DFT results

tetragonal O3SrTi [I4/mcm], vanadium on the Ti site, μ_tot(q = +1) = 0 μB, μ_tot(q = 0) = 1 μB by HISS (remark: the carrier changes its orbital on the way; depends on the cell's size; may include a distortion of the host itself; such barriers missed their lab check, and real ones can be far lower) => Marcus capture barrier (electron capture at charge +1) 0.14 eV, classical capture barrier from the configuration-coordinate curves (hole capture at charge 0) 0.12 eV, Marcus capture barrier (hole capture at charge 0) 0.07 eV
m-O2Zr, C interstitial defect, net magnetization 0 μB (q = +4), 1 μB (q = +3), metastable geometry for q = +3 by DD-r2SCAN (remark: one charge is never the lowest (negative U); such barriers missed their lab check, and real ones can be far lower) => Marcus capture barrier (electron capture at charge +4) 0.06 eV